NiPtGeSi [Pmc21], (010)-oriented surface, d_slab = 5.9 Å; GGA-PBEsol; average nearest-neighbor distance 2.324 Å; slab thickness d between the centres of the outermost atoms 4.364 Å; closest atom–atom distance 2.286 Å
Cd2SeTe [R3m], (11-20)-oriented surface, d_slab = 9.1 Å; HSE06@PBE; theoretical E_g^dir 1.945 eV
Al4GaN5 [R3m], nitrogen-site oxygen (site 1 of 5), dopant: O, 5%; r²SCAN; theoretical HOMO-LUMO gap 0.000 eV
GaAg2Sr [R-3m]; optB88-vdW (remark: doubtful); DOS within ~0.4 eV of E_F 0.462 states/eV per atom
ZnCdMg2O4 [P4/mmm]; GGA-PBE; theoretical max. energy gap near E_F 0.275 eV; theoretical HOMO-LUMO gap 0.275 eV
GaAl2B3P6 [Cm]; GGA-PBE; direction-averaged optical dielectric constant 9.950; static refractive index n(0) averaged over directions 3.154
Bi2PbSb2Te7 [P3m1], antimony-site cadmium (site 2 of 2), 1 of 6 replaced; PBE+D3(BJ); a 4.346 Å; cell length c 23.59 Å; average distance from the dopant site to its 6 nearest neighbors 3.053 Å; relative change in volume per atom -0.701 %
nitratine (NaNO3) [R-3c]; GW (G0W0 from PBE); theoretical energy band gap 7.17 eV
3R-MoSe2, 2D form, 2 layers thick; PET-OMAD-S+D3(BJ) (machine-learned potential); energy of cleavage 0.90 J/m²
scheelite ZrGeO4, neutral oxygen vacancy, 24-atom simulation cell; GGA-PBEsol; largest displacement magnitude among host-lattice atoms 0.323 Å
RhPtO4 [Cmmm], (010) surface, 12.8 Å film; PET-OMat-S (machine-learned potential); γ_surf 0.98 J/m²
CdZnO2 [P-4m2], neutral Zn-on-Cd antisite, 32-atom cell, from the pure elements; PBE+D3(BJ) (remark: doubtful: it includes the strain energy of another functional's geometry); ΔE_f -1.30 eV